Simulation summary

r2SCAN run on Ti₃₀WMo₆N₃₉ (P3, trigonal) finished: net magnetic moment = 0.00 μB per atom
r2SCAN+U+rVV10 run on CuZrO3 (P21/c) (remark: the magnetic order is undecided) finished: largest atomic moment = 0.69 μB, magnetisation = 0.21 T, lead of parallel spins over the best other order = 0.0 meV per magnetic atom
HSE06 run on In3AsSe3 (Pm) finished: calculated band gap = 1.07 eV
RPBE run on MnNi₂InN (P-3m1, trigonal), (10-11) surface finished: adsorption energy of O by RPBE = 0.36 eV, adsorption energy of CO by RPBE = -1.41 eV, adsorption energy of O less that of CO by RPBE = 1.77 eV